DFT results

MoLa₃O₆ [P-1]
functional: DFT-r2SCAN
volume: 17.1 Å3/atom

CoAcO₃ [C2/c]
functional: r²SCAN+U
volume: 12.4 Å3/atom

AlRuVO5 [P2/c]
functional: r²SCAN+U
volume: 10.0 Å3/atom

Cr2NbO6 [Pbcn]
functional: r²SCAN+U
volume: 10.2 Å3/atom